| Crystal | Space group | System | Functional | Remark | Result |
|---|---|---|---|---|---|
| SnGe3 | Imm2 | (110) surface, 11.9 Å film, hydrogen-capped | HSE03+SOC | - | calculated E_g (direct) 0.867 eV |
| Ni1 P1 Ti1(001) surface | Pnma | slab thickness = 13.7 Å | WC | doubtful: it includes the strain energy of another functional's geometry | surface energy σ 2.63 J/m2 |